First-principles data

The (010) face of orthorhombic silver antimony disulfide (AgSbS2) (#62) (9.6 Å film) was studied in HSE06, where its calculated band gap equals 2.20 eV. As measured, bulk AgSbS2 (phase not stated) has a band gap of 1.72 eV.